DFT results

r2SCAN meta-GGA predicts that TiPd12In3 (P4/mmm, no. 123) has a plasma energy of 3.39 eV, a vF,rms of 3.33 ×10⁵ m/s, a product of resistivity and mean free path of 16.8 ×10⁻¹⁶ Ω m², a minimum plasma frequency of 1.99 eV, a Drude plasma energy (maximum over directions) of 3.90 eV and a best-axis ρλ of 13.5 ×10⁻¹⁶ Ω m².